First-principles data

ωB97M-V//r2SCAN+rVV10 predicts that the reaction Ru(tmm)(CO)3 → Ru(tmm)(CO)2* + CO (Ru(tmm)(CO)3 = tricarbonyl(trimethylenemethane)ruthenium) on a-Si2N2O with NH2, OH and NH surface densities of 1.7, 3.4 and 3.4 nm⁻² (in-plane cell area 1.18 nm²) (remark: r2SCAN+rVV10 missed its lab check on barriers; its edge-sharing tetrahedra may be unusually reactive; one patch of a glass that a learned potential made; the slab has a lower form) has an activation barrier (from the adsorbed state) of 1.66 eV and a transition-state energy (relative to the separated reactants) of 0.88 eV.
r2SCAN+rVV10 predicts that the reaction C3H9Si* + H2 → C3H10Si + H* at a full inhibitor layer of (dimethylamino)trimethylsilane (bound by SiMe3(NMe2) + H* → SiC3H9* + C2H7N; 2.7 per nm²) on amorphous Al2O3 with 7.2 OH per 100 Å² of surface (in-plane cell area 1.11 nm²) (remark: this method missed its lab check on layers' densities and losses; one patch of a glass that a learned potential made; the slab has a lower form) has an activation barrier (from the adsorbed state) of 2.38 eV, a transition-state energy (relative to the separated reactants) of 2.27 eV, a reaction energy (from the separated reactants to the adsorbed products) of 1.10 eV, a reaction energy (from the separated reactants to the separated products) of 1.61 eV, a reaction energy (from the separated reactants to the separated products, with the surface annealed) of 1.47 eV and a desorption energy of the gaseous product of 0.51 eV.
r2SCAN+rVV10 gives the reaction Si3H8(g) → Si2H5* + SiH3* (dissociative adsorption) at two neighbouring atoms of a step's edge (bare Si and bare Si) on otherwise H-covered Si(001)-2×1 with unrebonded SB steps (4.73 nm² cell) (remark: this method missed its lab check on barriers; a spin crossing wasn't calculated) an activation barrier (from the adsorbed state) of 0.59 eV, a transition-state energy (relative to the separated reactants) of 0.13 eV, a reverse barrier of 2.60 eV and an overall barrier (largest rise from any state to a later one) of 0.59 eV.
HSE06-D3(BJ)//r2SCAN+rVV10 predicts that the reaction OH* + SiMe3(NHSiMe3) → hmds* + H2O (SiMe3(NHSiMe3) = hexamethyldisilazane) on amorphous HfO2 with 6.7 OH per 100 Å² of surface (in-plane cell area 1.19 nm²) (remark: r2SCAN+rVV10 missed its lab check on barriers; one patch of a glass that a learned potential made) has an activation barrier (from the adsorbed state) of 1.24 eV and a transition-state energy (relative to the separated reactants) of -0.08 eV.